DFT results

PBEsol gives Na9SbP2 [Immm] an average distance between Sb and its 8 nearest neighbours of 3.204 Å.